In7 La3 Pd4 [C2/m] was studied in r2SCAN, where its Pd–In nearest-neighbor distance equals 2.69 Å and its La–Pd nearest-neighbor distance equals 3.13 Å. Ge1 Pd1 Si2 Sr1 [I4mm] was studied in r2SCAN, where its modulus of the palladium nuclear quadrupole coupling e²Qq/h equals 22.9 MHz, its frequency of the uppermost Pd NQR line equals 6.87 MHz, its electric field gradient V_zz at Ge equals -6.17 ×10²¹ V/m², its EFG asymmetry parameter η at the Ge site equals 0.00, its modulus of the germanium nuclear quadrupole coupling e²Qq/h equals 29.3 MHz and its frequency of the uppermost Ge NQR line equals 4.88 MHz. Within r2SCAN, Zn3Al [Pmmm] is found to have a product of resistivity and electron mean free path along the least favourable axis of 7.35 ×10⁻¹⁶ Ω m². Within r2SCAN+rVV10, ordered Cs0.5RbLi0.5O [Pnnm] is found to have a formation energy of -1.3 eV/atom. Within r2SCAN, Ga3 Nb1 Ni12 [P4/mmm] is found to have a shear elastic modulus of 96.8 GPa, a Young's modulus of elasticity of 252 GPa, a lateral contraction ratio ν of 0.30, a ρ of 9.24 g/cm³, an incompressibility K of 210 GPa and a universal elastic anisotropy index of 0.75. F6 H1 Rb1 Ru1 [P1] was studied in r2SCAN, where its H–F nearest-neighbor distance equals 1.12 Å, its Ru–F nearest-neighbor distance equals 1.86 Å and its Rb–F nearest-neighbor distance equals 2.84 Å. Within r2SCAN+U, F8 Fe1 H2 Na2 [C2/m] is found to have a local magnetic moment on Fe of 3.30 μB. Within r2SCAN+rVV10, Er1 P2 Se6 Tl1 [P2_1] (remark: 4f levels left out) is found to have an energy above the convex hull of 0.0 meV per atom, a ρ of 5.88 g/cm³ and a ΔE_f with SOC of -0.734 eV/atom.